Simulation summary

Calculations on the recoil ejection of S from the surface of HfO2(-111) (monoclinic phase), bare surface modified by O → S exchange at 3.1 nm⁻² (one trajectory with 7.964 eV imparted along the outward normal to the topmost atom, S, held to the surface by 2 S-Hf bonds, 1.31 nm² surface cell at 0 K) with r2SCAN molecular dynamics yield a peak restoring force on S of 4.10 eV/Å, a displacement of S along the outward surface normal at the maximum restoring force of 0.80 angstrom, an off-normal flight angle at the point of S escape of 25 deg, a surface-parallel component of the S kinetic energy at escape of 0.16 eV, an E_kin of the slab at the instant the ejected S clears the surface of 0.21 eV and a max atomic displacement (slab atoms, at the time of S escape) of 0.42 angstrom.